Computed values

The (11-20) surface of InGaAl2P4 (space group R3m) (3.9 Å film) was studied in DFT-PBEsol, where its mean nearest-neighbour (NN) spacing equals 2.319 Å, its slab thickness between the outermost nuclei equals 2.709 Å and its shortest interatomic distance equals 2.280 Å.
Within DFT-PBEsol, the (11-20) surface of rhombohedral InLiO2 (space group R-3m, no. 166) (slab thickness = 9.5 Å) is found to have a mean nearest-neighbour (NN) spacing of 2.049 Å, a slab thickness between the outermost nuclei of 7.809 Å and a shortest interatomic distance of 1.895 Å.
The (10-10) surface of rhombohedral CaMgO2 (space group R-3m, no. 166) (slab thickness = 4.6 Å) was studied in DFT-PBEsol, where its mean nearest-neighbour (NN) spacing equals 2.034 Å, its slab thickness between the outermost nuclei equals 4.140 Å and its shortest interatomic distance equals 1.870 Å.
The (010) surface of orthorhombic Pd5PtSi3 (space group Amm2, no. 38) (slab thickness = 16.8 Å) was studied in DFT-PBE, where its mean nearest-neighbour (NN) spacing equals 2.442 Å, its slab thickness between the outermost nuclei equals 15.31 Å and its shortest interatomic distance equals 2.355 Å.
The (0001) surface of ω-Ti (slab thickness = 4.7 Å) was studied in DFT-PBE, where its mean nearest-neighbour (NN) spacing equals 2.599 Å, its slab thickness between the outermost nuclei equals 2.518 Å and its shortest interatomic distance equals 2.518 Å.
Within DFT (LDA), the (001) surface of theta-Al2O3 (slab thickness = 10.9 Å) is found to have a mean nearest-neighbour (NN) spacing of 1.754 Å, a slab thickness between the outermost nuclei of 9.840 Å and a shortest interatomic distance of 1.696 Å.
The (001) surface of C11b WSi2 (slab thickness = 3.9 Å) was studied in DFT-PBEsol, where its mean nearest-neighbour (NN) spacing equals 2.517 Å, its slab thickness between the outermost nuclei equals 2.483 Å and its shortest interatomic distance equals 2.483 Å.
Within DFT-PBE, the (100) surface of orthorhombic ordered Mg0.5Zn0.5 (space group Pmmn, no. 59) (slab thickness = 7.8 Å) is found to have a mean nearest-neighbour (NN) spacing of 2.766 Å, a slab thickness between the outermost nuclei of 6.261 Å and a shortest interatomic distance of 2.718 Å.
Within DFT-PBEsol, the (010) surface of TaNbSb2 (space group Imm2) (7.4 Å film) is found to have a mean nearest-neighbour (NN) spacing of 2.753 Å, a slab thickness between the outermost nuclei of 6.061 Å and a shortest interatomic distance of 2.626 Å.
The (100) surface of tetragonal VNa3O4 (space group I-42m, no. 121) (slab thickness = 12.5 Å) was studied in DFT-PBEsol, where its mean nearest-neighbour (NN) spacing equals 1.906 Å, its slab thickness between the outermost nuclei equals 11.69 Å and its shortest interatomic distance equals 1.694 Å.
The (11-20) surface of trigonal ZnMnS2 (space group P3m1, no. 156) (slab thickness = 5.8 Å) was studied in DFT (r2SCAN) (remark: not the ground state), where its mean nearest-neighbour (NN) spacing equals 2.305 Å, its slab thickness between the outermost nuclei equals 4.155 Å and its shortest interatomic distance equals 2.243 Å.
Within PBE+D3(BJ), a freestanding sheet of monoclinic In2BiSbTe6 (space group Cm, no. 8) (thickness 1 layer) is found to have a mean nearest-neighbour (NN) spacing of 2.969 Å, a separation of the outermost nuclei along the surface normal of 7.297 Å, a unit cell dimension a of 4.271 Å and a b-axis lattice constant of 7.331 Å.